DFT results

Within r2SCAN on r2SCAN+rVV10 geometries, reacted Nb(NtBu)(NEt2)3 (turned into C16H41N4Nb (with H2 from the slab, on O)) on α-cristobalite SiO2(101) surface with 4.9 single silanol groups per nm² (adsorbed at a surface density of 0.61 × 10¹⁴ per cm²) (remark: other products may be lower) is found to have a ΔE_vac relative to the adsorbate-free surface of -1.30 eV.